Computed values

Task: estimate the r²SCAN result for Sr3Mg5Zn6 [Immm].
Answer: minimum Zn–Zn interatomic distance 2.64 Å, closest Mg–Zn contact distance 2.73 Å, closest Sr–Zn contact distance 3.38 Å and closest Sr–Mg contact distance 3.39 Å

Task: estimate the r2SCAN+U result for trigonal Al2 La3 Mo1 O9 [P-3m1].
Answer: V$_{zz}$ at the Al nucleus 0.082 ×10²¹ V/m², EFG asymmetry parameter η at the Al site 0.03, Al quadrupolar coupling constant C$_Q$ (absolute value) 0.291 MHz, max. NQR freq. (Al) 0.087 MHz, V$_{zz}$ at the Mo nucleus -2.64 ×10²¹ V/m² and EFG asymmetry parameter η at the Mo site 0.03

Q: What does r2SCAN+U give for NaUI4Br2 [C2]?
A: The atomic volume is 42.0 Å^3/atom.

Task: estimate the r²SCAN result for orthorhombic Cu1 N1 Ti2 [Cmcm].
Answer: CIE L* 78, a* value -1, CIELAB b* 4 and colour coordinate C* (CIELAB) 4

Q: What does r2SCAN+rVV10 give for BiS [Pnma]?
A: The Pugh ratio (K/G) is 1.88, the longitudinal acoustic velocity is 2.61 km/s, the v$_t$ is 1.45 km/s, the Debye velocity is 1.62 km/s, the Debye temp. is 160 K and the κ$_{ph}$,min is 0.34 W m-1 K-1.

Q: What does r²SCAN give for tetragonal Au1 La2 Pt4 Sb3 [P-4m2]?
A: The computed band-gap energy is 0.00 eV.

Task: estimate the r2SCAN+rVV10 result for Tl2HfO3 [P21/m].
Answer: m$_e$* (DOS) 0.77 m_0, 300 K effective density of conduction-band states N$_C$ 1.7e+19 cm⁻³, energy offset of the second conduction band from the first 0.00 eV, hole effective mass m$_p$* 1.0 m_0, effective hole mass for density of states calculations 3.1 m_0 and N$_V$ (300 K) 1.4e+20 cm⁻³

Q: What does r²SCAN give for tetragonal In6 La1 Zr1 [P4/mmm]?
A: The ρλ along the worst axis is 18.9 ×10⁻¹⁶ Ω m².